DFT results

r2SCAN+rVV10 gives monoclinic Cs3LaAc2Te6 in C2/m a mean Bader charge (Cs) of 0.76 e, a mean Bader charge (La) of 1.78 e, a mean Bader charge (Ac) of 1.92 e and a mean Bader charge (Te) of -1.32 e.
r2SCAN predicts that rhombohedral TaFe3 in R3m has a mean Bader charge (Ta) of 0.92 e and a mean Bader charge (Fe) of -0.31 e.
r2SCAN gives orthorhombic Mg8IrSn2 in Immm a mean Bader charge (Mg) of 1.47 e, a mean Bader charge (Ir) of -5.74 e and a mean Bader charge (Sn) of -3.00 e.
r2SCAN+rVV10 predicts that C24H18CuN2O8 in P-1 has a mean Bader charge (N) of -1.32 e, a mean Bader charge (H) of 0.21 e, a mean Bader charge (Cu) of 1.20 e, a mean Bader charge (C) of 0.31 e and a mean Bader charge (O) of -1.23 e.
r2SCAN gives orthorhombic CaPtIn3 in Pnma a mean Bader charge (Ca) of 1.39 e, a mean Bader charge (Pt) of -1.48 e and a mean Bader charge (In) of 0.03 e.
r2SCAN+rVV10 predicts that orthorhombic ordered Hg0.75Cd0.25H in Immm has a mean Bader charge (Hg) of -0.10 e, a mean Bader charge (Cd) of 0.33 e and a mean Bader charge (H) of -0.01 e.
r2SCAN+U gives triclinic MgNb4VO12 in P1 a mean Bader charge (Mg) of 1.76 e, a mean Bader charge (Nb) of 2.86 e, a mean Bader charge (V) of 1.64 e and a mean Bader charge (O) of -1.24 e.
r2SCAN predicts that triclinic Ra2CrN3 in P-1 has a mean Bader charge (Ra) of 1.47 e, a mean Bader charge (Cr) of 1.59 e and a mean Bader charge (N) of -1.51 e.